{"formula": "Cs6OsP4", "sg": "P63mc", "xc": "r2SCAN+rVV10", "NN Os–P separation [angstrom]": 2.25, "NN Cs–P separation [angstrom]": 3.48}
{"formula": "hexagonal intermetallic LaAu₄Zn₆", "sg": "P6̄m2", "xc": "DFT-r2SCAN", "NN Au–Zn separation [angstrom]": 2.58, "NN La–Au separation [angstrom]": 3.29}
{"formula": "triclinic Ba₃Ge₂B₆O₁₆", "sg": "P1̄", "xc": "DFT-r2SCAN", "NN B–O separation [angstrom]": 1.34, "NN Ge–O separation [angstrom]": 1.74, "NN Ba–O separation [angstrom]": 2.67}
{"formula": "tetragonal intermetallic Zr₄IrAu", "sg": "P4/mmm", "xc": "DFT-r2SCAN", "NN Zr–Ir separation [angstrom]": 2.85, "NN Zr–Au separation [angstrom]": 2.99}
{"formula": "rhombohedral rubidium mercury bromide (Rb₆HgBr₈)", "sg": "R3̄", "xc": "r2SCAN+rVV10", "NN Hg–Br separation [angstrom]": 2.86, "NN Rb–Br separation [angstrom]": 3.39}
{"formula": "orthorhombic magnesium chromium boride (MgCr₂B₆)", "sg": "Immm", "xc": "DFT-r2SCAN", "NN B–B separation [angstrom]": 1.72, "NN Cr–B separation [angstrom]": 2.10, "NN Mg–B separation [angstrom]": 2.79}
{"formula": "orthorhombic Ba₅H(BO₃)₃", "sg": "C222₁", "xc": "DFT-r2SCAN", "NN B–O separation [angstrom]": 1.38, "NN Ba–O separation [angstrom]": 2.62, "NN Ba–H separation [angstrom]": 2.91}
{"formula": "tetragonal PrPt₂B₂C", "sg": "I4/mmm", "xc": "DFT-r2SCAN", "NN B–C separation [angstrom]": 1.48, "NN Pt–B separation [angstrom]": 2.28, "NN Pr–C separation [angstrom]": 2.73}
{"formula": "orthorhombic lead aluminum oxide (PbAl₄O₇)", "sg": "Pmn2₁", "xc": "DFT-r2SCAN", "NN Al–O separation [angstrom]": 1.71, "NN Pb–O separation [angstrom]": 2.31}
{"formula": "tetragonal intermetallic Ti₂IrPt", "sg": "P4/mmm", "xc": "DFT-r2SCAN", "NN Ti–Ir separation [angstrom]": 2.69, "NN Ti–Pt separation [angstrom]": 2.80}
{"formula": "trigonal strontium copper rhodium oxide (Sr₃Cu₂RhO₉)", "sg": "P3̄m1", "xc": "DFT-r2SCAN", "NN Cu–O separation [angstrom]": 1.90, "NN Rh–O separation [angstrom]": 1.92, "NN Sr–O separation [angstrom]": 2.70}
{"formula": "Ca4Au3In", "sg": "Pmmm", "xc": "DFT-r2SCAN", "NN Ca–Au separation [angstrom]": 3.06, "NN Ca–In separation [angstrom]": 3.18}
{"formula": "monoclinic Al₂Si₂O₇", "sg": "C2/m", "xc": "DFT-r2SCAN", "NN Si–O separation [angstrom]": 1.58, "NN Al–O separation [angstrom]": 1.87}
{"formula": "Eu2(HPO3)3", "sg": "P-1", "xc": "DFT-r2SCAN", "NN H–P separation [angstrom]": 1.40, "NN P–O separation [angstrom]": 1.51, "NN Eu–O separation [angstrom]": 2.25}
{"formula": "trigonal barium iron cadmium hydride (BaFeCd₂H₈)", "sg": "P3̄m1", "xc": "DFT-r2SCAN", "NN Fe–H separation [angstrom]": 1.57, "NN Cd–H separation [angstrom]": 1.91, "NN Ba–H separation [angstrom]": 2.75}
{"formula": "hexagonal lanthanum manganese telluride (La₆MnTe₂)", "sg": "P6̄2m", "xc": "r2SCAN+rVV10", "NN La–Mn separation [angstrom]": 3.06, "NN La–Te separation [angstrom]": 3.36}